First-principles data

[SCAN] AlAuHf (F-43m, No. 216), (001) plane strained biaxially by -0.5%: total energy per atom referenced to zero strain = 0.717 meV/atom, average in-plane stress (tensile positive) = -1.121 GPa